Simulation summary

formula & space group & case & functional & remark & shortest Re nearest-neighbour distance [Å] & maximum first-shell bond length around rhenium [Å] \\
\hline
WMo2ReS8 & Cm & - & r2SCAN+D3(BJ) & - & 2.362 & 2.402 \\
ReWS$_{4}$ & Pm & - & PBE+D3(BJ) & - & 2.376 & 2.408 \\
Zr$_{4}$V$_{4}$W$_{3}$Re & C2/m & - & DFT-PBE & - & 2.623 & 2.635 \\
ReMoO$_{6}$ & P4/mmm & +2% biaxial strain in (001), no Poisson relaxation & DFT (LDA) & doubtful & 1.870 & 1.881 \\
MoReTe$_{4}$ & Cm & - & PBE+D3(BJ) & - & 2.654 & 3.389 \\